Calculated properties

transition-state theory on r2SCAN+rVV10 predicts that the reaction N-H* + MoF6 → N-MoF5* + HF at a full inhibitor layer of acetic acid (bound by AcOH + NH2* → C2H3O2* + NH3; 4.3 per nm²) on amorphous Si<sub>3</sub>N<sub>4</sub> with 4.3 NH<sub>2</sub> and 4.3 NH per 100 Å² of surface (A = 1.16 nm², P = 10 Pa) (remark: not checked against measurements; its edge-sharing tetrahedra may be unusually reactive; one patch of a glass that a learned potential made; the slab has a lower form; with estimated vibrations) has a lg(k<sub>des</sub>/s⁻¹) for gaseous product desorption, T = 400 °C of 12.0 and a log10 of the probability of reaction per gas-surface collision at 400 °C of -7.6.
transition-state theory on r2SCAN+rVV10 gives the reaction O-H* + MoO2Cl2 → O-MoO2Cl* + HCl at a full inhibitor layer of acetic acid (bound by AcOH + OH* → C2H3O2* + H2O; 0.7 per nm²) on methylated amorphous SiO<sub>2</sub> as a model for SiOCH, with 2.8 Si–CH<sub>3</sub> nm⁻² and 1.4 OH nm⁻² (A = 1.45 nm², P = 10 Pa) (remark: not checked against measurements; one patch of a glass that a learned potential made; the slab may have a lower form; with estimated vibrations) a lg(k<sub>des</sub>/s⁻¹) for gaseous product desorption, T = 400 °C of 12.9 and a log10 of the probability of reaction per gas-surface collision at 400 °C of -8.9.
transition-state theory on r2SCAN+rVV10 gives the reaction C5H7O2* + H2O → Hacac + OH* at a full inhibitor layer of acetylacetone (enol) (bound by Hacac + OH* → C5H7O2* + H2O; 2.0 per nm²) on amorphous TiO2 with 4.1 OH per nm² (1.46 nm² cell, gas at 10 Pa) (remark: this method missed its lab check on layers' densities and losses; one patch of a glass that a learned potential made) a lg(k<sub>des</sub>/s⁻¹) for gaseous product desorption, T = 250 °C of 11.4 and a log10 of the probability of reaction per gas-surface collision at 250 °C of -5.3.
transition-state theory on ωB97M-V//r2SCAN+rVV10 gives the reaction O-H* + Hf(NMe2)4 → O-Hf(NMe2)3* + HNMe2 (Hf(NMe2)4 = tetrakis(dimethylamido)hafnium) at a full inhibitor layer of methanesulfonic acid (bound by MeSO3H + OH* → CH3SO3* + H2O; 4.2 per nm²) on amorphous HfO<sub>2</sub> surface with an OH density of 6.7 nm⁻² (A = 1.19 nm², P = 10 Pa) (remark: not checked against measurements; a surface atom is drawn up, over an unknown barrier; one patch of a glass that a learned potential made; other bonds change too; with estimated vibrations) a lg(k<sub>des</sub>/s⁻¹) for gaseous product desorption, T = 250 °C of 12.7.
transition-state theory on r2SCAN+rVV10 gives the reaction [C2H5S2]* + MoO2Cl2 → Cl* + [C2H5S2]MoO2Cl at a full inhibitor layer of 1,2-ethanedithiol (bound by ethanedithiol + OH* → C2H5S2* + H2O; 2.7 per nm²), less one molecule per cell, on amorphous Al<sub>2</sub>O<sub>3</sub> surface with an OH density of 7.2 nm⁻² (A = 1.11 nm², P = 10 Pa) (remark: not checked against measurements; one patch of a glass that a learned potential made; the slab has a lower form; with estimated vibrations) a lg(k<sub>des</sub>/s⁻¹) for gaseous product desorption, T = 400 °C of 12.6 and a log10 of the probability of reaction per gas-surface collision at 400 °C of -1.2.
transition-state theory on optB88-vdW//r2SCAN+rVV10 predicts that the reaction Si-H* + HfCp2Cl2 → Si-Cl* + HfH(C5H5)2Cl (HfCp2Cl2 = dichlorobis(cyclopentadienyl)hafnium) on Si(100)-2×1:H, with a single H on every dimer atom (A = 1.18 nm², P = 10 Pa) (remark: not checked against measurements) has a lg(k<sub>des</sub>/s⁻¹) for gaseous product desorption, T = 250 °C of 12.6.
transition-state theory on r2SCAN+rVV10 gives the reaction MoCl4* + H2 → MoHCl3* + HCl on AlN(0001), with NH2 on three in four of the top Al atoms and NH3 on the rest, carrying the product of N-H* + MoCl5 → N-MoCl4* + HCl (1.00 nm² cell, gas at 10 Pa) (remark: not checked against measurements; the polar slab has an unscreened field; the precursor's own reaction is doubtful) a lg(k<sub>des</sub>/s⁻¹) for gaseous product desorption, T = 250 °C of 11.2 and a log10 of the probability of reaction per gas-surface collision at 250 °C of -15.2.
transition-state theory on optB88-vdW//r2SCAN+rVV10 predicts that the reaction Ge-H* + SiMe3(NMe2) → Ge-SiMe3* + HNMe2 (SiMe3(NMe2) = (dimethylamino)trimethylsilane) on Ge(100)-2×1:H, with a single H on every dimer atom (A = 1.28 nm², P = 10 Pa) (remark: not checked against measurements) has a lg(k<sub>des</sub>/s⁻¹) for gaseous product desorption, T = 250 °C of 12.6.